## NbWMo4 (P-1, triclinic)
vdW-DF2 results
density of states within about 0.4 eV of the Fermi level: 0.584 states/eV per atom

## Ga3AlNSb2As (Pm, monoclinic)
PBEsol results
density of states within about 0.4 eV of the Fermi level: 0.148 states/eV per atom
highest zone-centre vibration of the computed cell: 520.1 cm⁻¹
energy of mixing from Ga3AlNAs3 and Ga3AlNSb3 in the Pm structure: -6.227 meV/atom

## Ca3Ga6BiSb2 (C2/m, monoclinic)
r²SCAN results
density of states within about 0.4 eV of the Fermi level: 0.381 states/eV per atom

## Nb3MoS8 (R3m, rhombohedral), +1.5% biaxial strain in the (0001) plane
vdW-DF-cx results
density of states within about 0.4 eV of the Fermi level: 0.697 states/eV per atom